Simulation summary

amorphous oxide of In and Zn in the atomic ratio 1:3, H atom (neighbours Zn at 1.60 Å (which has 2 O), Zn at 1.70 Å (3 O); nearest O at 2.17 and 2.61 Å) at an O vacancy with one H 2.5 Å away (charge -1; as H on metal; the missing O was bonded to 1 In and 3 Zn; the metals nearest to the vacant site are Zn at 1.5 Å, Zn at 1.7 Å, In at 2.1 Å, Zn at 2.1 Å and Zn at 3.1 Å) | r²SCAN (remark: such values missed their lab check, which had only other elements; a learned potential made the glass; it may ionize in a larger cell; metals trap two of the electrons, and in HSE06 such forms are almost never as stable as charge +1) | electric quadrupole coupling constant C_Q of the ²H nucleus 0.064 MHz | quadrupole asymmetry parameter η 0.44
Ni_2/SiO$_{2}$(101) (α-cristobalite, 2.4 OSiMe3 nm⁻², 2.4 OH nm⁻²), minimum-energy configuration found, non-reacted with the surface | rev-vdW-DF2 (remark: the same calculation in r2SCAN+rVV10 missed its lab check; may include a change of the surface itself; an atom lies within the surface; rests on an intact structure that is metastable against reacting with the surface) | cluster binding energy per atom vs. separated adatoms on the surface (positive = bound) 0.16 eV | adatom detachment energy (one atom, final state an isolated adatom) 0.32 eV
gas-phase ligand-exchange reaction SnH$_{2}$(CH$_{3}$)$_{2}$ + BH$_{3}$ → SnH$_{3}$(CH$_{3}$) + BH$_{2}$CH$_{3}$ | PBE0-D3(BJ)//ωB97X-D3(BJ) (remark: not checked against measurements) | 298 K reaction enthalpy -36.9 kJ mol⁻¹
amorphous In-Ga-Zn oxide (In:Ga:Zn = 1:3:2), O atom (of a hydroxyl; neighbours Ga at 1.88 Å (which has 4 O), In at 2.14 Å (5 O); H at 1.007 Å; 1.01 Å from the defect) at interstitial H (charge +1; as a hydroxyl; nearest metals Ga at 2.4 Å, In at 2.7 Å, In at 2.7 Å, Ga at 3.0 Å and Zn at 3.3 Å), 1 eV broadening, energy scale calibrated to ZnO's measured peak | r2SCAN with half a core hole (remark: such values missed their lab check; a learned potential made the glass) | rising-edge energy at 0.25 Mb in the O K-edge absorption spectrum 533.36 eV | center of mass of the O K-edge XAS spectrum between 528 and 548 eV 540.47 eV | energy of the sole O K-edge XANES peak 540.3 eV
Al(C2H5)3 adsorbed on Al-terminated Al3Ta(110) precovered with 17.9 Ta per nm², 1.4 nm² cell | rev-vdW-DF2 (remark: an adsorbed state may be short-lived; it may split as it lands) | shortest interfacial Al–Ta bond, adsorbate Al to surface Ta 2.72 Å | shortest interfacial C–Ta bond, adsorbate C to surface Ta 2.37 Å | shortest interfacial H–Ta bond, adsorbate H to surface Ta 2.18 Å | length of the longest Al-C bond within the adsorbed species 2.27 Å | d_C–C of the adsorbed species 1.53 Å
CH3CHI adsorbed on Rh(111) precovered with 1.3 hfac per nm², 1.57 nm² cell, hfac: hexafluoroacetylacetonate | RPBE//rev-vdW-DF2 (remark: the same calculation in rev-vdW-DF2 missed its lab check on clean surfaces) | formation energy (gas-phase references: CH$_{4}$, HI, H$_{2}$) 1.61 eV
gaseous SnH3(NEt2), name: (diethylamido)trihydridotin | binary-encounter-Bethe (BEB) theory on G0W0 levels//ωB97X-D3(BJ) (remark: not checked against measurements) | incident electron energy at maximum ionization cross section 68 eV
oxygen vacancy (V_O) in the vicinity of the β-Ga$_{2}$O$_{3}$($\bar{2}$01)/amorphous SiO$_{2}$ interface, 2.9 Å into the β-Ga2O3 from interface 1, at a site bonded to 4 Ga, Fermi level at the VBM of β-Ga2O3, against O2 molecules | HISS (remark: one site in one model; not checked against measurements) | E$_{form}$(q = +1) 1.79 eV | E$_{form}$(q = 0) 4.96 eV | E$_{form}$(q = -1) 10.02 eV
bare W(110), O atom (bonded to C) of intact adsorbed tricarbonyl(1,3-cyclohexadiene)ruthenium, coverage 0.88 per nm² | RPBE ΔSCF on r2SCAN+rVV10 geometries (remark: not checked against measurements; partly dissociated, with a bond stretched by over 18%; a charge-transfer final state, so the main line may lie higher) | core-level O 1s binding-energy shift (relative to O bonded to C in gaseous Ru(chd)(CO)3, after adding the adsorbate-free surface's work function) -1.84 eV
the aqueous cleavage of the Mo-O bond of MoO2(OH)-OMoO2OH (a cluster model of MoO3) by oxalic acid, 3 further explicit waters, etchant at 1 mol/L, a path on which the metal first binds the new group | ωB97M-V/C-PCM//B3LYP-D4 (remark: this method missed its lab check; no saddle was found, so a constrained structure stands in for it; includes the metal's uptake of water; the metal may hold too few waters; forms with a further bridge, which can be much lower, were left out) | G(TS2) − ΣG(isolated reactants) for the Mo–O bond-forming step at 25 °C -2.2 kJ mol⁻¹
HfAl$_{2}$O$_{5}$ in non-crystalline form, one H2 molecule | transition-state theory on rev-vdW-DF2 on r2SCAN+rVV10 geometries (remark: not checked against measurements; a learned potential made the glass; for the intact gas, which may also react with the glass; may be too low, as a cell with no path isn't counted; uncertain by an order of magnitude or more; a real film may be far more permeable; in some cells one of the path's saddles is unconfirmed, so the barrier may be too low) | base-10 logarithm of the dilute-gas permeability P in mol/(m s Pa) at 25 °C, median across 4 cells -45.7 | base-10 logarithm of the dilute-gas permeability P in mol/(m s Pa) at 200 °C, median across 4 cells -33.9 | base-10 logarithm of the dilute-gas permeability P in mol/(m s Pa) at 400 °C, median across 4 cells -27.8
Ge, Pt$_{\mathrm{Ge}}$ defect, most stable geometry for each charge state | r²SCAN | lowest principal value of the defect elastic dipole, q = +1, Fermi energy at the valence-band maximum (expansion positive) -2.8 eV | intermediate principal value of the elastic dipole tensor (positive = expansive) for charge state +1, Fermi level at the VBM -2.1 eV | maximum eigenvalue of the elastic dipole tensor P$_{ij}$ for q = +1 and E$_{F}$ = E$_{VBM}$ (positive = expansive) 4.6 eV
Pt$_{2}$Al$_{3}$ [P$\bar{3}$m1], freestanding 0.44-nm-thick (10$\bar{1}$0)-oriented thin film, 4 atomic planes, top and bottom surfaces terminated by aluminum | RPBE on rescaled r2SCAN geometries (remark: this method missed its lab check on elements' work functions) | work function Φ 4.03 eV
SiH$_{3}$CH$_{3}$* → SiH$_{2}$CH$_{3}$* + H* on Co/Si-terminated CoSi(100) with 6.8 preadsorbed CH$_{3}$ per nm², slab area 1.17 × 10⁻¹⁴ cm² per cell | RPBE//rev-vdW-DF2 (remark: the layer rearranges into a higher form than its reference, and a lower one may exist) | reverse activation energy relative to the separately adsorbed products 0.43 eV | ΔE$_{a}$,app (covered − clean), with gas-phase reference states 1.19 eV
reaction Co(acac)2(g) + 4 Zn(C2H5)2(g) → Co(s) + 4 Zn(g) + 2 CH3CCH(g) + 8 C2H4(g) + 4 CO(g) + 7 H2(g), acac: acetylacetonate | r2SCAN+rVV10//rev-vdW-DF2 (remark: this method missed its lab check, putting depositions too far uphill) | E$_{elec}$(products) − E$_{elec}$(reactants) 21.27 eV | free energy of reaction, ΔG$_{r}$, at 200 °C and a partial pressure of 1 bar for each gas 6.13 eV | free energy of reaction, ΔG$_{r}$, at 300 °C and a partial pressure of 1 bar for each gas 3.43 eV | free energy of reaction, ΔG$_{r}$, at 400 °C and a partial pressure of 1 bar for each gas 0.74 eV
($\bar{1}$11)-oriented monoclinic HfO$_{2}$ after surface hydroxylation (2.3 × 10¹⁴ terminal and 2.3 × 10¹⁴ bridging OH groups/cm²), C atom (bonded to 2 H, C and Ru) of intact adsorbed RuCpEt(CO)2, surface coverage 0.76 nm⁻² | PBEsol ΔSCF on r2SCAN+rVV10 geometries (remark: its lab check passed, but had no case like this) | E$_{B}$(C 1s) (adsorbate-free surface E$_{vac}$ = 0, calibrated to one experimental line) 289.26 eV
LiF surface with (100) orientation, reaction Li* + F* + Htfac(g) → Li(tfac)* + HF(g) (tfac = trifluoroacetylacetonate) at a top Li atom (originally bonded to 5 F), periodic surface cell, 1.18 nm² in area | HSE06-D3(BJ)//r2SCAN+rVV10 (remark: not checked against measurements) | energy change on ligand uptake 0.66 eV
cubic Y2O3 [Ia-3], Ca on Y's site next to N on O's site, charge +2, spin 1, on the Y site with 6 O at a mean 2.28 Å, about C1 symmetry, nucleus: Y with 5 O at 2.16 to 2.31 Å and 1 N at 2.70 Å, 2.7 Å from the atom with the most spin | r2SCAN on HSE06 geometries | Voronoi spin population of the atom 0.012 electrons
SiO2 on Si0.75Ge0.25(001) strained to Si, Si atom (bonded to 3 Si at 2.34 to 2.35 Å and 1 Ge at 2.41 Å; 2.4 Å from the defect's centre; 7.5 Å into the Si0.75Ge0.25 from the interface) at interstitial H (charge -1; 8.7 Å into the Si0.75Ge0.25 from the interface) in a stack | HSE06 ΔSCF (remark: atoms' shifts narrowly missed their lab check; one small model of the interface; the alloy is an ordered stand-in; the frozen core made Si's shifts 12% too large in test molecules) | Si 2p core-level shift (CLS) from the mean binding energy inside the Si$_{0.75}$Ge$_{0.25}$ in the absence of the defect -0.40 eV
Ga vacancy with added 2 H near the interface of Al$_{2}$O$_{3}$ on GaN(0001), Al$_{2}$O$_{3}$/GaN interface 1, gallium-polar (0001) orientation of the GaN, 0.8 Å into the GaN | TASK (remark: one site in one model; shallow levels aren't counted; includes a wider rearrangement of the stack) | thermodynamically stable charge state for E$_{F}$ at the GaN valence band maximum 5 e | lowest-energy charge state with the Fermi level at the GaN CBM -1 e
N replacing O, with added F, close to the interface of the a-SiO$_{2}$/a-InGaZnO$_{4}$ heterostructure, model no. 2, 3.5 angstroms inside the InGaZnO$_{4}$ (amorphous) from interface 1 | TASK (remark: one site in one model; a metastable level in HSE06; includes a wider rearrangement of the stack; an unsure charge correction; the same calculation in HSE06 missed its lab check) | (+6/+5) charge transition level above the VBM of amorphous InGaZnO$_{4}$ 1.10 eV
Re_Zr substitutional defect in amorphous Ni$_{50}$Zr$_{50}$, arithmetic mean over sites | RPBE on r2SCAN geometries (remark: not checked against measurements; a learned potential made the glass; only 1 site gave a value; sites were chosen for an easy hop of the host's atom) | E$_{m}$ (hop into adjacent Zr vacancy) 1.05 eV
amorphous In-Ga-Zn oxide (In:Ga:Zn = 1:1:4), Zn atom (bonded to 4 O; 2.85 Å from the defect) at an O vacancy (charge +2; the missing O was bonded to 1 In, 1 Ga and 2 Zn; nearest metals Zn at 2.6 Å, In at 2.6 Å, Ga at 2.7 Å, Zn at 2.8 Å and Ga at 3.2 Å) | r²SCAN (remark: not checked against measurements; a learned potential made the glass; without the cell's charged background, about 0.2 eV higher per unit of positive charge; with the core hole its sign may differ) | initial-state chemical shift of the Zn 1s binding energy from its mean in the defect-free film 0.35 eV | initial-state Zn 1s core-level binding energy shift relative to the same atom in the defect-free structure 0.31 eV
a shorted capacitor of tetragonal (P4mm) PbZr0.5Ti0.5O3 (001) between Ir(001) electrodes, 16 cation planes thick, ending in (Zr,Ti)O2 below and PbO above, ordered alloy, fcc Ir strained to fit the film, abrupt single-domain model, polarized away from the top interface | LDA on r2SCAN+rVV10 geometries (remark: not checked against measurements; a band edge is near the Fermi level in r2SCAN+rVV10, so carriers may spill into the film) | electric field across the film thickness (negative when opposing the polarisation) -3.7 MV/cm
metal-ferroelectric-metal stack of (001)-oriented P4mm PbZr$_{0.5}$Ti$_{0.5}$O$_{3}$ and Au(001) electrodes at zero bias, 16 cation planes thick, ending in (Zr,Ti)O2 below and PbO above, ordered alloy, fcc Au strained to fit the film, abrupt single-domain model, polarized toward the top interface | LDA on r2SCAN+rVV10 geometries (remark: the same calculation in HSE06 missed its lab check; sensitive to the k-mesh) | electron Schottky barrier height with polarization pointing away from the interface 1.67 eV | Schottky barrier for electrons Φ$_{Bn}$ (P toward the contact) 0.68 eV | φ$_{Bp}$ at the interface where P points from the electrode into the film 0.69 eV | hole barrier Φ$_{h}$ at the interface with positive bound polarization charge 1.67 eV
Si, N$_{\mathrm{Si}}$-Se$_{\mathrm{Si}}$, M$_{tot}$ = 0 μ_B at q = +1, M$_{tot}$ = 1 μ_B at q = 0 | HSE06 + one-dimensional multiphonon theory (remark: depends on the cell's size; other routes probably dominate; such values missed their lab check badly, and real capture can be far faster) | electron capture cross-section σ$_{n}$ at 300 K via direct multiphonon emission, defect charge q = +1 before capture 2e-14 cm² | electron capture cross-section σ$_{n}$ at 150 K via direct multiphonon emission, defect charge q = +1 before capture 2.6e-14 cm² | electron capture cross-section σ$_{n}$ at 450 K via direct multiphonon emission, defect charge q = +1 before capture 1.8e-14 cm² | electron capture coefficient C$_{n}$ at 300 K by direct multiphonon capture, initial charge state +1 4.1e-07 cm³/s | thermal activation energy of σ$_{n}$ near 300 K, electron capture at q = +1 -0.01 eV
luzonite-type Ga$_{0.75}$Al$_{0.25}$As, Rh$_{\mathrm{Al}}$ defect, ordered phase of the alloy | HSE06 | Rh–As nearest-neighbour bond length for charge -2 2.39 Å | off-center displacement of Rh (charge state -2) 0.21 Å
Mo3Si [Pm-3n], Re on Mo's site, rich limits set by the pure elements or spontaneous vacancies, ignoring other compounds | optB86b-vdW on r2SCAN geometries (remark: not checked against measurements) | defect formation energy of dissolved Re, Mo-rich chemical potentials, bulk Re reference 0.47 eV | defect formation energy of dissolved Re, Si-rich chemical potentials, bulk Re reference 0.07 eV
Ir(111) (clean surface), C atom (in C8H20N2Si; bonded to N and 3 C; C-N 1.51 Å, C-C 1.52 to 1.53 Å) of reacted SiH2(NHtBu)2 (split into C8H20N2Si (on Ir) and 2 × H (on Ir)), surface coverage 0.63 nm⁻² | r2SCAN ΔSCF on r2SCAN+rVV10 geometries (remark: its lab check passed, but had no case like this; other products may be lower) | binding energy of the C 1s photoemission line (zero at the Fermi level, calibrated using one measured line) 285.72 eV
amorphous oxide of In and Zn in the atomic ratio 2:1, O atom (bonded to 2 In and 2 Zn; 3.83 Å from the defect) at an O vacancy (charge +2; the missing O was bonded to 1 In and 3 Zn; nearest metals Zn at 1.8 Å, Zn at 2.0 Å, In at 2.7 Å, Zn at 2.7 Å and In at 3.3 Å) | HSE06 on r2SCAN geometries (remark: such values missed their lab check; a learned potential made the glass) | C_Q(¹⁷O) -2.98 MHz
NiAl [Pm$\bar{3}$m], La$_{\mathrm{Al}}$ defect, rich limits from the elemental reference phases or the onset of spontaneous vacancy formation, neglecting secondary compound phases | optB86b-vdW on r2SCAN geometries (remark: not checked against measurements) | defect formation energy of dissolved La, Ni-rich chemical potentials, bulk La reference 2.29 eV | defect formation energy of dissolved La, Al-rich chemical potentials, bulk La reference 3.35 eV
4H-SiC [P6$_{3}$mc], Ir$_{\mathrm{C}}$ defect, 4H crystal with 1E20 cm-3 defects of charge -1, Ir sitting off the k-type C lattice site, carrier-phonon scattering omitted, orientation-averaged | PBEsol (partly with r2SCAN force constants) + T-matrix and Boltzmann transport (remark: the same calculation in r2SCAN missed its lab check on dopants that give free carriers; the defect's scattering is probably a little low; from a small supercell, whose images affect the defect strongly) | lattice contribution to the thermal conductivity at 200 K 139 W/(m·K) | lattice contribution to the thermal conductivity at 400 K 86.9 W/(m·K) | lattice contribution to the thermal conductivity at 600 K 66.3 W/(m·K)